Task: estimate the GGA-PBEsol result for a (110)-oriented surface of γ-copper iodide (slab thickness = 10.5 Å).
Answer: mean NN distance 2.541 Å, film thickness measured between the outermost atomic centers 8.773 Å and shortest nearest-neighbor distance 2.516 Å